hybrid DFT (HSE06) run on ordered Hf0.5Zr0.5O2 [Pc, no. 7], tungsten substitutional on hafnium, polar orthorhombic phase, Hf and Zr in alternate (001) planes, charge 0, spin 1, about C1 symmetry, nucleus: Zr with 7 O at 2.04 to 2.26 Å, 3.44 Å from the atom with the most spin (remark: hardly checked against measurements for such a metal; the isotropic part is numerically unsure by about 3 MHz; the isotropic part lacks core polarization) finished: A(⁹¹Zr) principal value (smallest in magnitude) = -6.04 MHz, zirconium-91 principal hyperfine coupling (intermediate in magnitude) = -6.61 MHz, largest-magnitude principal value of the ⁹¹Zr hyperfine tensor = -7.31 MHz
ωB97X-V run on gas-phase protolysis Ru(Me-amd)2(CO)2 + (CH3)3CNH2 → Ru((CH3)3CNH)(Me-amd)(CO)2 + HMe-amd, HMe-amd: N,N'-dimethylacetamidine, Me-amd: N,N'-dimethylacetamidinate finished: new Ru–N bond length in the first product = 1.93 Å, Mayer bond order of the new Ru-N bond in the first product = 0.94, q_Hirshfeld(Ru) in product 1 = 0.42 e
binary-encounter-Bethe (BEB) theory on G0W0 levels//ωB97X-D3(BJ) run on gaseous Nb(NEt2), name: (diethylamido)niobium (remark: not checked against measurements) finished: ionization rate constant K_iz for Maxwellian electrons at T_e = 2 eV = 3.2e-15 m³/s, ionization rate constant K_iz for Maxwellian electrons at T_e = 3 eV = 1.4e-14 m³/s, ionization rate constant K_iz for Maxwellian electrons at T_e = 5 eV = 5.5e-14 m³/s, ionization rate constant K_iz for Maxwellian electrons at T_e = 10 eV = 2e-13 m³/s
PBEsol ΔSCF on r2SCAN+rVV10 geometries run on adsorbate-free Co(0001), W atom (bonded to 6 F, and to Co of the surface) of intact adsorbed WF6, surface coverage 1.19 nm⁻² (remark: not checked against measurements; partly dissociated, with a bond stretched by over 18%; about the mean of a spin-split line; less sure for a transition metal in a compound) finished: shift in W 4f7/2 core ionisation energy (binding energy plus adsorbate-free surface work function) relative to tungsten attached to 6 F in WF6 gas = -6.17 eV